{"compound": "Pb1 Rb4 Sn1 Zn2", "space_group": "Amm2, #38", "system": "neutral Sn antisite on the Pb site (Sn_Pb), 32-atom host supercell", "method": "DFT (r2SCAN)", "mean outward relaxation of the nearest neighbours around the defect [angstrom]": -0.028, "largest displacement magnitude among host-lattice atoms [angstrom]": 0.028}
{"compound": "As2 Cu4 Sr1", "space_group": "P4₂/mnm, #136", "system": "neutral vacant Cu site (Va_Cu), 28-atom host supercell", "method": "DFT (r2SCAN)", "mean outward relaxation of the nearest neighbours around the defect [angstrom]": 0.012, "largest displacement magnitude among host-lattice atoms [angstrom]": 0.095}
{"compound": "Mo8 Ta3 W1", "space_group": "P1, #1", "system": "neutral vacant Ta site (Va_Ta) (site 1 of 3), 24-atom host supercell", "method": "DFT (r2SCAN)", "remark": "doubtful: the result may have an error that comes from the set-up or the analysis", "mean outward relaxation of the nearest neighbours around the defect [angstrom]": -0.033}
{"compound": "Al5 Pt4 Rh1", "space_group": "P4/m, #83", "system": "neutral vacant Al site (Va_Al) (14-fold site), 30-atom host supercell", "method": "DFT (r2SCAN)", "mean outward relaxation of the nearest neighbours around the defect [angstrom]": -0.018, "largest displacement magnitude among host-lattice atoms [angstrom]": 0.117}
{"compound": "B1 N1 Ti2", "space_group": "Cmcm, #63", "system": "neutral B antisite on the N site (B_N), 32-atom host supercell", "method": "DFT (r2SCAN)", "mean outward relaxation of the nearest neighbours around the defect [angstrom]": 0.031, "largest displacement magnitude among host-lattice atoms [angstrom]": 0.088}
{"compound": "Cr2GaC", "space_group": "R-3m", "system": "neutral Cr vacancy, 28-atom cell", "method": "DFT (PBEsol)", "mean outward relaxation of the nearest neighbours around the defect [angstrom]": -0.050, "largest displacement magnitude among host-lattice atoms [angstrom]": 0.085}
{"compound": "As1 Ga2 In5 P6", "space_group": "R3m, #160", "system": "neutral As antisite on the Ga site (As_Ga) (next to 1 As and 3 P), 42-atom host supercell", "method": "DFT (PBEsol)", "mean outward relaxation of the nearest neighbours around the defect [angstrom]": 0.119, "largest displacement magnitude among host-lattice atoms [angstrom]": 0.178}
{"compound": "Nb3 Zn1", "space_group": "Pm3̄n, #223", "system": "neutral vacant Zn site (Va_Zn), 32-atom host supercell", "method": "DFT (r2SCAN)", "mean outward relaxation of the nearest neighbours around the defect [angstrom]": 0.000, "largest displacement magnitude among host-lattice atoms [angstrom]": 0.019}
{"compound": "Cd1 Se4 Zn3", "space_group": "Cm, #8", "system": "neutral Zn antisite on the Cd site (Zn_Cd), 32-atom host supercell", "method": "DFT (r2SCAN)", "mean outward relaxation of the nearest neighbours around the defect [angstrom]": -0.139, "largest displacement magnitude among host-lattice atoms [angstrom]": 0.165}
{"compound": "As1 F1 Hf1 O4", "space_group": "C2/m, #12", "system": "neutral vacant As site (Va_As), 28-atom host supercell", "method": "hybrid DFT (HSE06)", "mean outward relaxation of the nearest neighbours around the defect [angstrom]": -0.316, "largest displacement magnitude among host-lattice atoms [angstrom]": 1.590}
{"compound": "Bi1 Cs1 Na2", "space_group": "Pmmn, #59", "system": "neutral vacant Bi site (Va_Bi), 32-atom host supercell", "method": "DFT (r2SCAN)", "mean outward relaxation of the nearest neighbours around the defect [angstrom]": 0.013, "largest displacement magnitude among host-lattice atoms [angstrom]": 0.340}
{"compound": "PdAg3", "space_group": "Pmmn", "system": "neutral Ag-on-Pd antisite, 32-atom cell", "method": "DFT (r2SCAN)", "mean outward relaxation of the nearest neighbours around the defect [angstrom]": 0.016, "largest displacement magnitude among host-lattice atoms [angstrom]": 0.018}
{"compound": "Hf1 Mg3 Sc4", "space_group": "P4/mmm, #123", "system": "neutral vacant Sc site (Va_Sc) (next to 8 Mg and 4 Sc), 32-atom host supercell", "method": "DFT (r2SCAN)", "mean outward relaxation of the nearest neighbours around the defect [angstrom]": -0.043, "largest displacement magnitude among host-lattice atoms [angstrom]": 0.075}
{"compound": "Br2 Cl1 In1", "space_group": "C2, #5", "system": "neutral Br antisite on the Cl site (Br_Cl), 32-atom host supercell", "method": "r2SCAN+D3(BJ)", "mean outward relaxation of the nearest neighbours around the defect [angstrom]": 0.020, "largest displacement magnitude among host-lattice atoms [angstrom]": 0.058}
{"compound": "Ag1 Rh2 Sc3", "space_group": "P4/mmm, #123", "system": "neutral vacant Rh site (Va_Rh), 24-atom host supercell", "method": "DFT (r2SCAN)", "mean outward relaxation of the nearest neighbours around the defect [angstrom]": -0.006, "largest displacement magnitude among host-lattice atoms [angstrom]": 0.044}
{"compound": "Pt3 S5 Se5 Ti2", "space_group": "P3m1, #156", "system": "neutral vacant S site (Va_S) (site 2 of 5), 45-atom host supercell", "method": "r2SCAN+D3(BJ)", "mean outward relaxation of the nearest neighbours around the defect [angstrom]": -0.009, "largest displacement magnitude among host-lattice atoms [angstrom]": 0.101}
{"compound": "Ag1 Cu3 P4 Sr2", "space_group": "P4̄m2, #115", "system": "neutral vacant Cu site (Va_Cu) (5-fold site), 30-atom host supercell", "method": "DFT (r2SCAN)", "mean outward relaxation of the nearest neighbours around the defect [angstrom]": 0.185, "largest displacement magnitude among host-lattice atoms [angstrom]": 0.241}
{"compound": "Ag3 Au1 Y4", "space_group": "P4/mmm, #123", "system": "neutral Y antisite on the Au site (Y_Au), 32-atom host supercell", "method": "DFT (r2SCAN)", "mean outward relaxation of the nearest neighbours around the defect [angstrom]": 0.158, "largest displacement magnitude among host-lattice atoms [angstrom]": 0.260}
{"compound": "Cd6 Mg1 S3 Te4", "space_group": "R3m, #160", "system": "neutral Te antisite on the S site (Te_S) (site 1 of 3), 42-atom host supercell", "method": "DFT (r2SCAN)", "mean outward relaxation of the nearest neighbours around the defect [angstrom]": 0.219, "largest displacement magnitude among host-lattice atoms [angstrom]": 0.270}
{"compound": "Co3 Ni1", "space_group": "P6₃/mmc, #194", "system": "neutral vacant Ni site (Va_Ni), 24-atom host supercell", "method": "DFT (r2SCAN)", "mean outward relaxation of the nearest neighbours around the defect [angstrom]": -0.029, "largest displacement magnitude among host-lattice atoms [angstrom]": 0.039}
{"compound": "As3 B4 Ga2 Sb3", "space_group": "P3m1, #156", "system": "neutral vacant Ga site (Va_Ga) (next to 4 As), 36-atom host supercell", "method": "DFT (r2SCAN)", "mean outward relaxation of the nearest neighbours around the defect [angstrom]": -0.285, "largest displacement magnitude among host-lattice atoms [angstrom]": 0.306}
{"compound": "Li4Fe3CoO8", "space_group": "C2/m", "system": "neutral O vacancy (site 2 of 3), 32-atom cell", "method": "DFT (PBEsol)", "mean outward relaxation of the nearest neighbours around the defect [angstrom]": 0.035, "largest displacement magnitude among host-lattice atoms [angstrom]": 0.206}
{"compound": "N6 Ti1 V1 W4", "space_group": "Pm, #6", "system": "neutral vacant W site (Va_W) (site 2 of 4), 24-atom host supercell", "method": "DFT (r2SCAN)", "mean outward relaxation of the nearest neighbours around the defect [angstrom]": 0.068, "largest displacement magnitude among host-lattice atoms [angstrom]": 0.099}
{"compound": "Cs₂OsCl₆ (caesium hexachloroosmate)", "space_group": "Fm3̄m, #225", "system": "neutral vacant Os site (Va_Os), 36-atom host supercell", "method": "DFT (r2SCAN)", "mean outward relaxation of the nearest neighbours around the defect [angstrom]": 0.673, "largest displacement magnitude among host-lattice atoms [angstrom]": 0.673}
{"compound": "Al3 Cu2 Rh1", "space_group": "P3̄m1, #164", "system": "neutral vacant Al site (Va_Al) (8-fold site), 36-atom host supercell", "method": "DFT (r2SCAN)", "mean outward relaxation of the nearest neighbours around the defect [angstrom]": -0.078, "largest displacement magnitude among host-lattice atoms [angstrom]": 0.128}
{"compound": "Mg1 Rh3 Ti2", "space_group": "P4/mmm, #123", "system": "neutral vacant Ti site (Va_Ti), 24-atom host supercell", "method": "DFT (r2SCAN)", "mean outward relaxation of the nearest neighbours around the defect [angstrom]": 0.004, "largest displacement magnitude among host-lattice atoms [angstrom]": 0.084}
{"compound": "Ra1 S3 Sr2", "space_group": "P3̄m1, #164", "system": "neutral Sr antisite on the Ra site (Sr_Ra), 24-atom host supercell", "method": "DFT (r2SCAN)", "mean outward relaxation of the nearest neighbours around the defect [angstrom]": -0.111, "largest displacement magnitude among host-lattice atoms [angstrom]": 0.111}
{"compound": "Al9 Cu1 Ni1 Pt4", "space_group": "P1, #1", "system": "neutral vacant Pt site (Va_Pt) (site 4 of 4), 45-atom host supercell", "method": "DFT (r2SCAN)", "mean outward relaxation of the nearest neighbours around the defect [angstrom]": -0.014, "largest displacement magnitude among host-lattice atoms [angstrom]": 0.049}
{"compound": "Fe4 Mn1 O8 Zn1", "space_group": "F4̄3m, #216", "system": "neutral vacant O site (Va_O) (next to 3 Fe and 1 Zn), 28-atom host supercell", "method": "DFT (PBEsol)", "mean outward relaxation of the nearest neighbours around the defect [angstrom]": -0.213, "largest displacement magnitude among host-lattice atoms [angstrom]": 0.506}
{"compound": "In2 O6 V1 Zn1", "space_group": "P1, #1", "system": "neutral vanadium antisite on the In site (site 1 of 2), 30-atom host supercell", "method": "DFT (r2SCAN)", "mean outward relaxation of the nearest neighbours around the defect [angstrom]": -0.129, "largest displacement magnitude among host-lattice atoms [angstrom]": 0.185}
{"compound": "Rh2Cd5", "space_group": "Pbam", "system": "neutral Cd vacancy (site 3 of 3), 28-atom cell", "method": "DFT (r2SCAN)", "mean outward relaxation of the nearest neighbours around the defect [angstrom]": -0.043, "largest displacement magnitude among host-lattice atoms [angstrom]": 0.241}
{"compound": "Pt3 Ru5", "space_group": "Cmm2, #35", "system": "neutral Pt antisite on the Ru site (Pt_Ru) (next to 6 Pt and 6 Ru), 32-atom host supercell", "method": "DFT (r2SCAN)", "mean outward relaxation of the nearest neighbours around the defect [angstrom]": 0.026, "largest displacement magnitude among host-lattice atoms [angstrom]": 0.036}